First-principles data

Pt<sub>7</sub>CaBa<sub>2</sub>B<sub>2</sub> in C2/m, no. 12, neutral Pt monovacancy (12-fold site), 36-atom supercell, referenced to the pure elements
functional: PET-OMat-S (machine-learned potential)
energy of formation: 1.53 eV

Al<sub>2</sub>GaPSb<sub>2</sub> in P1, no. 1, neutral P antisite on the Sb site (site 2 of 4), 24-atom supercell, referenced to the pure elements
functional: r2SCAN+D3(BJ)
remark: doubtful: it includes the strain energy of another functional's geometry
energy of formation: -0.75 eV

Ga5N4As in R3m, neutral N vacancy (site 4 of 4), 30-atom cell, from the pure elements
functional: HSE06
remark: doubtful: it includes the strain energy of another functional's geometry
energy of formation: 1.70 eV

CoIr<sub>3</sub> in Pmmm, no. 47, neutral Ir monovacancy (next to 2 Co and 10 Ir), 32-atom supercell, Ir-rich conditions
functional: r2SCAN+rVV10
remark: doubtful: it includes the strain energy of another functional's geometry
energy of formation: 2.24 eV

Tl2SeI4 in I4/mmm, neutral O interstitial, 28-atom cell, from the pure elements
functional: r2SCAN+rVV10
remark: doubtful: it includes the strain energy of another functional's geometry
energy of formation: -1.04 eV

Ni<sub>2</sub>IrHf<sub>5</sub> in Fmmm, no. 69, neutral Ir antisite on the Ni site, 32-atom supercell, referenced to the pure elements
functional: LDA
remark: doubtful: it includes the strain energy of another functional's geometry
energy of formation: -1.09 eV

Ru<sub>2</sub>MoZr<sub>3</sub>Si<sub>3</sub> in Cm, no. 8, neutral Si antisite on the Ru site, 27-atom supercell, referenced to the pure elements
functional: vdW-DF
remark: doubtful: it includes the strain energy of another functional's geometry
energy of formation: 1.92 eV

AgNiMg<sub>2</sub> in Fm-3m, no. 225, neutral Ag monovacancy, 32-atom supercell, referenced to the pure elements
functional: HSE06
remark: doubtful: it includes the strain energy of another functional's geometry
energy of formation: 0.56 eV

FeWO4Cl in P4/nmm, neutral Cl interstitial, 28-atom cell, from the pure elements
functional: HSE06
remark: not the ground state; doubtful: it includes the strain energy of another functional's geometry
energy of formation: 2.59 eV

Ni<sub>4</sub>PdPt<sub>4</sub>Fe<sub>3</sub> in Pm, no. 6, neutral Fe monovacancy (next to 5 Ni and 7 Pt), 24-atom supercell, referenced to the pure elements
functional: HSE06
remark: doubtful: it includes the strain energy of another functional's geometry
energy of formation: 1.80 eV

Ti<sub>2</sub>ZrBa<sub>3</sub>O<sub>9</sub> in Amm2, no. 38, neutral O monovacancy (next to 2 Ti), 30-atom supercell, referenced to the pure elements
functional: HSE06
remark: doubtful: it includes the strain energy of another functional's geometry
energy of formation: 6.01 eV

Co<sub>6</sub>Sc<sub>2</sub>B in Fm-3m, no. 225, neutral Co antisite on the B site, 36-atom supercell, referenced to the pure elements
functional: r²SCAN
remark: doubtful: the cells may be in different spin or electronic states, so their differences needn't come from the stated change
energy of formation: -0.21 eV